First-principles data

- NbAl2 in I4/mmm, at 9 GPa: r²SCAN density of states within about 0.2 eV of the Fermi level 0.561 states/eV per atom, mean Fermi velocity 5.599 10⁵ m/s
- AgTaO3 in R-3c: GGA-PBEsol mean electronic relative permittivity 6.924, long-wavelength refractive index (mean over directions) 2.631, birefringence (extraordinary less ordinary index) 0.003
- Ru2FeBi intermetallic in Fm-3m: r²SCAN formation energy 0.3 eV per atom
- Ti2NbVO8 (titanium niobium vanadium oxide) in Immm: GGA-PBEsol density of states within about 0.4 eV of the Fermi level 0.362 states/eV per atom, spin polarisation near the Fermi level 72.66 %, largest spin moment on one atom 1.196 μB